formula; functional; interfacial distance [angstrom]
Ta(110) on CaO(001) (rock salt structure); r2SCAN+rVV10; 2.50
Zr(0001)–CaF2(110) interface; r2SCAN+rVV10; 2.44